Calculated properties

| formula | space group | system | method | result |
|---|---|---|---|---|
| MgGeO$_2$ | No. 36 | - | rev-vdW-DF2 | longest distance from Ge to its first shell of neighbours 2.196 Å |
| SnSi$_7$C$_5$Ge$_3$ | No. 6 | under biaxial strain of -1.5% in the (010) plane | DFT (PBEsol) | longest distance from Ge to its first shell of neighbours 2.593 Å; strain normal to the (010) plane 1.318 % |
| Li$_4$Au$_3$Cu$_3$Ge$_2$ | No. 8 | under biaxial strain of +3.6% in the (010) plane | DFT (PBE) | longest distance from Ge to its first shell of neighbours 2.692 Å; strain normal to the (010) plane -2.498 % |
| ordered PtGe$_{0.5}$Si$_{0.5}$ | No. 26 | under biaxial strain of -1% in the (001) plane | DFT (PBEsol) | longest distance from Ge to its first shell of neighbours 2.944 Å; strain normal to the (001) plane 1.103 % |
| Sn$_3$Si$_3$C$_4$Ge$_2$ | No. 8 | under biaxial strain of +2% in the (001) plane | DFT (PBEsol) | longest distance from Ge to its first shell of neighbours 2.618 Å; strain normal to the (001) plane -1.487 % |
| PtNi$_3$SiGe$_3$ | No. 6 | under biaxial strain of -1.6% in the (001) plane | DFT (PBEsol) | longest distance from Ge to its first shell of neighbours 2.764 Å; strain normal to the (001) plane 1.917 % |
| ordered Sn$_{0.125}$Si$_{0.375}$Ge$_{0.5}$ | No. 38 | under biaxial strain of -3% in the (010) plane | DFT (PBE) | longest distance from Ge to its first shell of neighbours 2.594 Å; strain normal to the (010) plane 1.707 % |
| ordered Ge$_{0.375}$Si$_{0.625}$ | No. 38 | under biaxial strain of +1% in the (100) plane | DFT (PBEsol) | longest distance from Ge to its first shell of neighbours 2.451 Å; strain normal to the (100) plane -0.473 % |